compound & space group & system & method & remark & result \\
\hline
Pt8GeSi7 & Cm & -0.5% biaxial strain in the (010) plane & PBE & - & density of states N(E) averaged over approximately E$_F$ ± 0.4 eV 0.261 states/eV per atom; strain energy per atom 0.616 meV/atom; average of the two in-plane principal stresses (tension taken as positive) -1.211 GPa \\
CoIr$_2$RuSi$_8$ & P2/m & - & PBEsol & - & density of states N(E) averaged over approximately E$_F$ ± 0.4 eV 0.436 states/eV per atom \\
B$_2$InN$_3$ & R32 & - & r²SCAN & - & density of states N(E) averaged over approximately E$_F$ ± 0.4 eV 0.257 states/eV per atom \\
AsPd$_3$ & I$\bar{4}$ & on the lattice of Pd3P & PBEsol & - & density of states N(E) averaged over approximately E$_F$ ± 0.4 eV 0.384 states/eV per atom \\
La5In3 & P63/mcm & - & RPBE & - & density of states N(E) averaged over approximately E$_F$ ± 0.4 eV 1.465 states/eV per atom \\
VO2(B) & C2/m & - & PBEsol & - & density of states N(E) averaged over approximately E$_F$ ± 0.4 eV 0.432 states/eV per atom; degree of spin polarisation around E$_F$ 85.53 %; largest single-site spin moment (m$_{max}$) 1.110 μB \\
Co$_8$MoNb$_2$Ta & R3m & +2% biaxial strain in the (0001) plane & RPBE & - & density of states N(E) averaged over approximately E$_F$ ± 0.4 eV 1.502 states/eV per atom; degree of spin polarisation around E$_F$ -10.37 %; largest single-site spin moment (m$_{max}$) 0.742 μB \\
EuNaZn$_2$ & P4/mmm & at 1.5 GPa & WC & - & density of states N(E) averaged over approximately E$_F$ ± 0.4 eV 1.042 states/eV per atom; largest single-site spin moment (m$_{max}$) 6.740 μB \\
HfRe$_8$Ti$_2$Zr & P3m1 & - & r2SCAN+rVV10 & - & density of states N(E) averaged over approximately E$_F$ ± 0.4 eV 0.913 states/eV per atom \\
Cd$_5$CuO$_6$ & P31m & - & PBEsol+D3(BJ) & doubtful & density of states N(E) averaged over approximately E$_F$ ± 0.4 eV 0.327 states/eV per atom; degree of spin polarisation around E$_F$ -64.75 % \\
ordered NiGe$_{0.5}$Si$_{0.5}$ & P2$_1$/m & - & LDA & - & density of states N(E) averaged over approximately E$_F$ ± 0.4 eV 0.275 states/eV per atom \\
CrO$_4$Sr$_2$ & Fmmm & - & WC & not the ground state & density of states N(E) averaged over approximately E$_F$ ± 0.4 eV 0.528 states/eV per atom; largest single-site spin moment (m$_{max}$) 1.669 μB \\
MgO$_3$Sn$_2$ & P3m1 & on the lattice of MgZn2O3 & PBE & - & density of states N(E) averaged over approximately E$_F$ ± 0.4 eV 0.270 states/eV per atom \\
Cu$_6$SeTe$_5$ & P3m1 & at 1.5 GPa & PBE & - & density of states N(E) averaged over approximately E$_F$ ± 0.4 eV 0.363 states/eV per atom \\
HfNb$_3$S$_8$ & Cmmm & - & PBEsol & - & density of states N(E) averaged over approximately E$_F$ ± 0.4 eV 0.517 states/eV per atom \\
VCrSe2 & C2/m & +2% biaxial strain in the (001) plane & PBE & - & density of states N(E) averaged over approximately E$_F$ ± 0.4 eV 0.622 states/eV per atom; largest single-site spin moment (m$_{max}$) 3.413 μB; strain energy per atom 4.025 meV/atom; average of the two in-plane principal stresses (tension taken as positive) 1.837 GPa \\
CrN & P6$_3$mc & - & AM05 & - & density of states N(E) averaged over approximately E$_F$ ± 0.4 eV 0.633 states/eV per atom \\
O$_4$RuTi & P$\bar{4}$2$_1$m & - & PBEsol & - & density of states N(E) averaged over approximately E$_F$ ± 0.4 eV 0.492 states/eV per atom \\
Hf$_3$Ni$_2$Si$_3$ & Cmcm & +2% biaxial strain in the (001) plane & r²SCAN & - & density of states N(E) averaged over approximately E$_F$ ± 0.4 eV 0.431 states/eV per atom; strain energy per atom 12.88 meV/atom; average of the two in-plane principal stresses (tension taken as positive) 6.612 GPa \\
Pd3Co5Si8 & Cm & +3% uniaxial strain along [100], other dimensions held & PBE & - & density of states N(E) averaged over approximately E$_F$ ± 0.4 eV 0.345 states/eV per atom; strain energy per atom 9.441 meV/atom; uniaxial stress σ (positive in tension) 7.619 GPa \\
TaW₂ReS₈ & No. 10 & - & optB88-vdW & - & density of states N(E) averaged over approximately E$_F$ ± 0.4 eV 0.536 states/eV per atom \\
Ge$_4$TaV & Pmc2$_1$ & +2% uniaxial strain along [001] & PBE & - & density of states N(E) averaged over approximately E$_F$ ± 0.4 eV 0.570 states/eV per atom \\
NbSi$_4$Ti & P2$_1$/m & on the lattice of TiVSi4 & PBEsol & - & density of states N(E) averaged over approximately E$_F$ ± 0.4 eV 0.381 states/eV per atom \\
HfNi12Ga3 & P4/mmm & - & PBEsol & doubtful & density of states N(E) averaged over approximately E$_F$ ± 0.4 eV 0.765 states/eV per atom \\